crystal; symmetry; system; method; remark; result
strontium ruthenium cobalt arsenide SrRuCoAs2; I-4m2; neutral ruthenium-on-cobalt antisite defect (Ru(Co)), 25-atom supercell; rev-vdW-DF2; -; electronic DOS in a window of about ±0.4 eV centered on the Fermi energy 0.457 states/eV per atom
Ba2IrO4; I4/mmm; P substituting for Ir, 1 in 5; LDA; -; electronic DOS in a window of about ±0.4 eV centered on the Fermi energy 0.359 states/eV per atom
Sr-Ag-Ga compound Sr2AgGa; P4/mmm; neutral gallium vacancy (V(Ga)), 32-atom supercell; r2SCAN; -; electronic DOS in a window of about ±0.4 eV centered on the Fermi energy 0.664 states/eV per atom
calcium yttrium nickel arsenide CaYNi2As2; P63/mmc; -; PBEsol; -; electronic DOS in a window of about ±0.4 eV centered on the Fermi energy 0.555 states/eV per atom
Zr2GaC; R3m; Ge substituting for Ga, 1 in 7; r²SCAN+SOC; -; electronic DOS in a window of about ±0.4 eV centered on the Fermi energy 0.358 states/eV per atom
T′-La2CuO4; -; B substituting for Cu, 1-in-5 replacement; PBEsol; -; electronic DOS in a window of about ±0.4 eV centered on the Fermi energy 0.098 states/eV per atom
Ba-Pd-In compound Ba2Pd3In; R-3m; neutral indium vacancy (V(In)), 24-atom supercell; LDA; -; electronic DOS in a window of about ±0.4 eV centered on the Fermi energy 0.489 states/eV per atom
Ag-Pt-Cu-Al compound AgPtCuAl5; Cmcm; -; PBEsol; -; "electronic DOS in a window of about ±0.4 eV centered on the Fermi energy 0.367 states/eV per atom; energy relative to the composition-weighted average of Ag2CuAl5 and Pt2CuAl5 in their Cmmm forms 5.794 meV/atom"
Ta-Pt-Cu-Zn compound TaPtCuZn; F-43m; nickel dopant on a platinum site (Ni(Pt)), 1 in every 8 substituted; HSE06; -; electronic DOS in a window of about ±0.4 eV centered on the Fermi energy 0.270 states/eV per atom
HfTaNb2S8; -; N substituting for S (next to 2 Nb and 1 Ta) in a sheet, 1 in 24; HSE06; -; electronic DOS in a window of about ±0.4 eV centered on the Fermi energy 0.198 states/eV per atom
Li-Cu-Ag-Zn compound LiCu2Ag2Zn4; Immm; -; PBEsol; -; "electronic DOS in a window of about ±0.4 eV centered on the Fermi energy 0.262 states/eV per atom; energy relative to the composition-weighted average of LiAg4Zn4 and LiCu4Zn4 in their I4/mmm forms 25.74 meV/atom"
CsCl-type ruthenium aluminide; -; -; HSE06; -; electronic DOS in a window of about ±0.4 eV centered on the Fermi energy 0.607 states/eV per atom
scandium cobalt zinc germanide ScCo2ZnGe2; P-3m1; aluminum dopant on a cobalt site (Al(Co)), 1 in every 12 substituted; PBEsol; -; electronic DOS in a window of about ±0.4 eV centered on the Fermi energy 0.662 states/eV per atom
6H-BaFeO3; P63/mmc; -; AM05; -; "electronic DOS in a window of about ±0.4 eV centered on the Fermi energy 0.241 states/eV per atom; electron spin polarization in an energy window around E_F -67.54 %; maximum local spin moment 3.549 μB"
Mg2Pd3Sn3; P63/mcm; Pb substituting for Mg, 1 in 8; r2SCAN; -; electronic DOS in a window of about ±0.4 eV centered on the Fermi energy 0.333 states/eV per atom
barium indium oxide BaInO3; Pm-3m; -; r2SCAN; -; electronic DOS in a window of about ±0.4 eV centered on the Fermi energy 0.882 states/eV per atom
Cu11Ga3; Pm; Cd substituting for Ga (site 1 of 2), 1 in 6; HSEsol; -; electronic DOS in a window of about ±0.4 eV centered on the Fermi energy 0.233 states/eV per atom
L12 Pt3Sn; Pm-3m; Pd substituting for Sn, 1 in 8; vdW-DF3-opt2; -; electronic DOS in a window of about ±0.4 eV centered on the Fermi energy 0.630 states/eV per atom
Ga5N2P2Sb; Cm; neutral Ga vacancy (site 3 of 5), 30-atom cell; HSE06; -; electronic DOS in a window of about ±0.4 eV centered on the Fermi energy 0.142 states/eV per atom
barium molybdenum tungsten oxide BaMoWO6; P312; -; PBEsol; -; "electronic DOS in a window of about ±0.4 eV centered on the Fermi energy 0.386 states/eV per atom; electron spin polarization in an energy window around E_F 78.53 %; maximum local spin moment 1.402 μB"
zirconium tantalum carbide ZrTa3C4; I4/mmm; neutral tantalum vacancy (V(Ta)) (site 2 of 2), 32-atom supercell; WC; -; electronic DOS in a window of about ±0.4 eV centered on the Fermi energy 0.253 states/eV per atom
Ti5NbC2N4; P3m1; neutral N vacancy (site 1 of 4), 48-atom cell; r2SCAN; -; electronic DOS in a window of about ±0.4 eV centered on the Fermi energy 0.340 states/eV per atom
zirconium nitride Zr4N5; C2/m; neutral zirconium vacancy (V(Zr)) (site 1 of 2), 27-atom supercell; HISS; -; electronic DOS in a window of about ±0.4 eV centered on the Fermi energy 0.229 states/eV per atom
calcium silver fluoride CaAgF4; I4/mcm; chlorine dopant on a fluorine site (Cl(F)), 1 in every 16 substituted; AM05; doubtful: the average over energy may be far from the value at the Fermi level itself, and can even change the other way; electronic DOS in a window of about ±0.4 eV centered on the Fermi energy 0.444 states/eV per atom
ordered Sr0.5Ca0.5Ga2; F-43m; sodium dopant on a strontium site (Na(Sr)), doped with 12.5% sodium; r2SCAN; doubtful: the k-mesh, or the interpolation on it, may be too coarse; electronic DOS in a window of about ±0.4 eV centered on the Fermi energy 0.491 states/eV per atom
Ga7Al3; P-1; neutral Ga vacancy (site 2 of 4), 30-atom cell; LDA; -; electronic DOS in a window of about ±0.4 eV centered on the Fermi energy 0.396 states/eV per atom
scandium rhodium silicide ScRh2Si2; I4/mmm; nickel dopant on a rhodium site (Ni(Rh)), 1 in every 10 substituted; TM; -; electronic DOS in a window of about ±0.4 eV centered on the Fermi energy 0.462 states/eV per atom
Nb3WMn8; P3m1; -; r2SCAN; -; electronic DOS in a window of about ±0.4 eV centered on the Fermi energy 1.352 states/eV per atom
La8SbPTe6; C2/m; -; rMS-RPBEl; -; electronic DOS in a window of about ±0.4 eV centered on the Fermi energy 0.529 states/eV per atom
W-Mo-Ir-Cu compound W5MoIr5Cu; Pm; rhenium dopant on a tungsten site (Re(W)) (site 5 of 5), 1 in every 10 substituted; r2SCAN; -; electronic DOS in a window of about ±0.4 eV centered on the Fermi energy 0.547 states/eV per atom
SnGe4; C2/m; Al substituting for Sn, 1 in 6; LDA; -; electronic DOS in a window of about ±0.4 eV centered on the Fermi energy 0.104 states/eV per atom
Rh-Ni compound RhNi; I41/amd; neutral rhodium vacancy (V(Rh)), 36-atom supercell; r2SCAN; -; electronic DOS in a window of about ±0.4 eV centered on the Fermi energy 1.615 states/eV per atom